First-principles data

Calculations on trigonal Al₂InScN₄ (P3m1) (under 3 GPa pressure) with PBEsol yield a volume change of -1.745 %.
Calculations on CaCo2ZrO6 (R32) (at 1.5 GPa) with PBEsol yield a volume change of -0.688 %.
Calculations on CuGeO2 (P4/nmm) (at 7.5 GPa) with PBE yield a volume change of -7.999 %.
Calculations on hcp cadmium (P6₃/mmc) (under 2 GPa pressure) with PBEsol yield a volume change of -3.125 %.
With PBEsol, we obtain for tetragonal Al₂CuRuNi₂ (P-4m2) (under 10 GPa pressure) a volume change of -6.091 %.
Calculations on tetragonal SnZrPb₂O₆ (P4/mmm) (under 8 GPa pressure) with r²SCAN yield a volume change of -4.167 %.
With r²SCAN+rVV10, we obtain for trigonal Sn₃C₂Ge (P3m1) (under 2 GPa pressure) a volume change of -3.374 %.
Calculations on hexagonal sodium sulfide (Na₂S) (P6₃/mmc) (under 2 GPa pressure) with PBE yield a volume change of -6.499 %.
Calculations on nickeline (NiAs) (P63/mmc) (at 10 GPa) with PBE yield a volume change of -6.343 %.
Calculations on tetragonal ScCsTl₂F₆ (I4/m) (under 4 GPa pressure) with r²SCAN yield a volume change of -8.427 %.
With rev-vdW-DF2, we obtain for rhombohedral GeSi₄C₅ (R3m) (under 6 GPa pressure) a volume change of -3.971 %.
Calculations on tetragonal TaSbO₅ (I4mm) (under 4.5 GPa pressure) with PBE yield a volume change of -3.680 %.
Calculations on hexagonal Ga₂CuAuO₄ (P-6m2) (under 3 GPa pressure) with PBEsol yield a volume change of -1.743 %.
Calculations on rhombohedral Si₂CSn (R3m) (under 4 GPa pressure) with rev-vdW-DF2 yield a volume change of -5.523 %.
With PBEsol, we obtain for hexagonal TaVC₂ (P-6) (under 20 GPa pressure) a volume change of -7.373 %.
With PBEsol, we obtain for tetragonal yttrium tantalate (YTaO₄) (P-4m2) (under 10 GPa pressure) a volume change of -4.673 %.
With PBE, we obtain for trigonal CdHgSe₂ (P3m1) (under 4 GPa pressure) a volume change of -7.317 %.
With PBEsol, we obtain for trigonal SnSi₅C₆ (P3m1) (under 1.5 GPa pressure) a volume change of -0.729 %.
Calculations on AgCuAl (P3m1) (at 9 GPa) with r²SCAN yield a volume change of -6.347 %.
With rev-vdW-DF2, we obtain for FeBN2 (P-3m1) (at 4 GPa) a volume change of -7.043 %.
Calculations on GeC4Si3 (P3m1) (at 20 GPa) with PBE yield a volume change of -8.383 %.
Calculations on hexagonal Mo₃MnP₄ (P-6m2) (under 5 GPa pressure) with PBEsol yield a volume change of -2.154 %.
With PBE, we obtain for GeBiGaSe4 (I-4m2) (at 2 GPa) a volume change of -3.737 %.
Calculations on tetragonal Ga₃Co₂Ir (P4/mmm) (under 9 GPa pressure) with PBEsol yield a volume change of -3.771 %.